{"formula": "HfTiSi2S8", "sg": "I-4m2", "case": "uniaxially strained by -2.25% along [100], zero transverse strain", "xc": "r2SCAN meta-GGA", "remark": "without LO-TO splitting", "highest-frequency Γ mode without LO–TO splitting [cm^-1]": 619}
{"formula": "P4Se3 (tetraphosphorus triselenide)", "sg": "Pnma", "xc": "PET-OMat-S+D3(BJ) (machine-learned potential)", "frequency of the lowest Γ-point optical mode (negative values denote imaginary frequencies) [cm^-1]": 26.44}